Computed values

orthorhombic LaIrSn₂ (#63) by r2SCAN -> Vzz at the Ir nucleus -2.10 ×10²¹ V/m², asymmetry parameter η of the Ir EFG tensor 0.02
BaBiAlS4 (P21/m), electrons by r²SCAN + SOC -> maximum S²σ/τ at 900 K 18 ×10¹⁰ W/(m K² s)
hexagonal La₃Au₂In₃ (#189), Au-197 Mossbauer data by r2SCAN -> quadrupolar splitting for Au 2.20 mm/s, Vzz at the Au nucleus 20.8 ×10²¹ V/m², asymmetry parameter η of the Au EFG tensor 0.00
MnRh4Al5 (P4/mmm) by r²SCAN + SOC -> magnetic anisotropy energy density 0.46 MJ/m³, magnetic anisotropy energy (MAE) 0.38 meV per magnetic atom, anisotropy field 4.7 T, magnetic hardness parameter 3.06, theoretical limit of the magnetic energy product (BH)_max 12 kJ/m³